DFT results

HfZrO4 (Cmmm), interstitial W; r2SCAN with HSE06 band edges (remark: a lower state may be missing; an unsure finite-size correction); zero-phonon line for hole capture in charge state +3: 2.80 eV; lattice relaxation energy for hole capture by the +3 charge state: 1.01 eV; mean phonon energy of the q → q + 1 hole-capture transition with q = +3: 64 meV; lower bound on the electron–phonon coupling strength (Huang–Rhys S) for hole capture at defect charge +3: 15.7; classical barrier height E_b for nonradiative h⁺ capture at q = +3: 0.79 eV; full width at half maximum of the emission band at room temperature for hole capture at charge +3: 0.65 eV
α-quartz GeO₂ (P3₁21, trigonal), point defect Zr_Ge; DD-RSH-CAM (remark: a charge may not be stable); zero-phonon transition energy for electron capture by the q = +1 defect: 6.37 eV; d_FC (electron capture, initial charge state +1): 2.60 eV; mean energy of the phonons coupled to electron capture by a center of charge +1: 45 meV; lower limit on the Huang–Rhys factor for electron capture by a center of charge +1: 58.1; classical NMP barrier (e⁻ capture, initial charge state +1): 1.37 eV; luminescence peak if a centre of charge +1 captures an electron radiatively: 3.77 eV
cubic AlAs, point defect Ta_Al; HSE06 hybrid DFT; zero-phonon transition energy for electron capture by the q = +1 defect: 1.07 eV; d_FC (electron capture, initial charge state +1): 0.15 eV; mean energy of the phonons coupled to electron capture by a center of charge +1: 38 meV; lower limit on the Huang–Rhys factor for electron capture by a center of charge +1: 3.9; classical NMP barrier (e⁻ capture, initial charge state +1): 1.45 eV; luminescence peak if a centre of charge +1 captures an electron radiatively: 0.93 eV
zinc-blende AlP (F-43m), Sn on P's site; HSE06 hybrid DFT (remark: not checked against measurements); zero-phonon line for hole capture in charge state -1: 1.23 eV; lattice relaxation energy for hole capture by the -1 charge state: 0.29 eV; mean phonon energy of the q → q + 1 hole-capture transition with q = -1: 43 meV; lower bound on the electron–phonon coupling strength (Huang–Rhys S) for hole capture at defect charge -1: 6.8; classical barrier height E_b for nonradiative h⁺ capture at q = -1: 0.75 eV; PL band maximum ħω_max for radiative capture of a VBM hole in charge state -1: 0.94 eV
Si-I, point defect Fe_Si; HSE06 hybrid DFT (remark: this method missed its lab check on levels); zero-phonon line for hole capture in charge state -1: 0.74 eV; lattice relaxation energy for hole capture by the -1 charge state: 0.07 eV; PL band maximum ħω_max for radiative capture of a VBM hole in charge state -1: 0.67 eV; full width at half maximum of the emission band at room temperature for hole capture at charge -1: 0.15 eV
alpha-Si3N4 (P31c), La on Si's site, on the 6c site with 4 N neighbours at a mean 1.74 Å; r2SCAN with HSE06 band edges + a polaron self-interaction correction (remark: this method missed its lab check on levels); zero-phonon transition energy for electron capture by the q = 0 defect: 3.47 eV; d_FC (electron capture, initial charge state 0): 0.88 eV; mean energy of the phonons coupled to electron capture by a center of charge 0: 90 meV; lower limit on the Huang–Rhys factor for electron capture by a center of charge 0: 9.7; classical NMP barrier (e⁻ capture, initial charge state 0): 1.91 eV; PL FWHM (300 K, electron capture, initial charge 0): 0.68 eV
ZnInGaO₄ (R3m, rhombohedral), point defect Ag_In; HSE06 hybrid DFT; zero-phonon line for hole capture in charge state -1: 1.79 eV; lattice relaxation energy for hole capture by the -1 charge state: 0.91 eV; mean phonon energy of the q → q + 1 hole-capture transition with q = -1: 42 meV; lower bound on the electron–phonon coupling strength (Huang–Rhys S) for hole capture at defect charge -1: 21.4; classical barrier height E_b for nonradiative h⁺ capture at q = -1: 0.22 eV; PL band maximum ħω_max for radiative capture of a VBM hole in charge state -1: 0.89 eV
m-HfO₂, point defect S_O, substitutional on Wyckoff letter e (multiplicity 4), CN(Hf) = 3, CN(O) = 1, overall mean neighbour distance 2.19 Å; r2SCAN with HSE06 band edges; zero-phonon transition energy for electron capture by the q = +2 defect: 3.40 eV; d_FC (electron capture, initial charge state +2): 2.18 eV; mean energy of the phonons coupled to electron capture by a center of charge +2: 50 meV; lower limit on the Huang–Rhys factor for electron capture by a center of charge +2: 44.0; classical NMP barrier (e⁻ capture, initial charge state +2): 0.17 eV; PL FWHM (300 K, electron capture, initial charge +2): 0.90 eV
β-Ga2O3 (C2/m), B on Ga's site, on the 4i site with 4 O neighbours at a mean 1.85 Å; DD-RSH-CAM; zero-phonon transition energy for electron capture by the q = +1 defect: 3.50 eV; d_FC (electron capture, initial charge state +1): 2.12 eV; mean energy of the phonons coupled to electron capture by a center of charge +1: 47 meV; lower limit on the Huang–Rhys factor for electron capture by a center of charge +1: 44.9; classical NMP barrier (e⁻ capture, initial charge state +1): 0.23 eV; luminescence peak if a centre of charge +1 captures an electron radiatively: 1.39 eV
In4AsP3 (P-43m), interstitial Ru, an ordered alloy; HSE06 hybrid DFT (remark: a lower state may be missing; this method missed its lab check on levels); zero-phonon line for hole capture in charge state 0: 0.75 eV; lattice relaxation energy for hole capture by the 0 charge state: 0.28 eV; mean phonon energy of the q → q + 1 hole-capture transition with q = 0: 15 meV; lower bound on the electron–phonon coupling strength (Huang–Rhys S) for hole capture at defect charge 0: 18.4; classical barrier height E_b for nonradiative h⁺ capture at q = 0: 0.20 eV; PL band maximum ħω_max for radiative capture of a VBM hole in charge state 0: 0.47 eV
GeAsSe (Pnna), N on Se's site; HSE06 hybrid DFT (remark: not checked against measurements); zero-phonon transition energy for electron capture by the q = 0 defect: 1.49 eV; d_FC (electron capture, initial charge state 0): 0.38 eV; mean energy of the phonons coupled to electron capture by a center of charge 0: 35 meV; lower limit on the Huang–Rhys factor for electron capture by a center of charge 0: 10.7; classical NMP barrier (e⁻ capture, initial charge state 0): 0.83 eV; luminescence peak if a centre of charge 0 captures an electron radiatively: 1.12 eV
2H-WSe₂, point defect Cu_W; r2SCAN+rVV10 with HSE06 band edges (remark: this method missed its lab check on levels); zero-phonon transition energy for electron capture by the q = 0 defect: 0.88 eV; d_FC (electron capture, initial charge state 0): 0.07 eV; PL FWHM (300 K, electron capture, initial charge 0): 0.14 eV
h-BN, point defect Gd_B; HSE06 hybrid DFT; zero-phonon transition energy for electron capture by the q = +1 defect: 4.85 eV; d_FC (electron capture, initial charge state +1): 0.74 eV; mean energy of the phonons coupled to electron capture by a center of charge +1: 107 meV; classical NMP barrier (e⁻ capture, initial charge state +1): 5.73 eV; luminescence peak if a centre of charge +1 captures an electron radiatively: 4.12 eV; PL FWHM (300 K, electron capture, initial charge +1): 0.67 eV
rhombohedral LiNbO₃ (R3c, rhombohedral), point defect Hf_Nb; r2SCAN with HSE06 band edges + a polaron self-interaction correction (remark: this method missed its lab check on levels); zero-phonon transition energy for electron capture by the q = 0 defect: 3.95 eV; d_FC (electron capture, initial charge state 0): 1.31 eV; mean energy of the phonons coupled to electron capture by a center of charge 0: 55 meV; lower limit on the Huang–Rhys factor for electron capture by a center of charge 0: 23.9; classical NMP barrier (e⁻ capture, initial charge state 0): 1.34 eV; PL FWHM (300 K, electron capture, initial charge 0): 0.71 eV
GaAl₇N₈ (Cm, monoclinic), point defect Taᵢ, alloy with ordered site occupancies; r2SCAN with HSE06 band edges (remark: a lower state may be missing); zero-phonon line for hole capture in charge state +1: 2.92 eV; lattice relaxation energy for hole capture by the +1 charge state: 1.70 eV; full width at half maximum of the emission band at room temperature for hole capture at charge +1: 0.76 eV
zinc-blende InP, point defect Cᵢ; DD-RSH-CAM (remark: a lower state may be missing; this method missed its lab check on levels); zero-phonon line for hole capture in charge state 0: 0.91 eV; lattice relaxation energy for hole capture by the 0 charge state: 0.43 eV; PL band maximum ħω_max for radiative capture of a VBM hole in charge state 0: 0.48 eV; full width at half maximum of the emission band at room temperature for hole capture at charge 0: 0.40 eV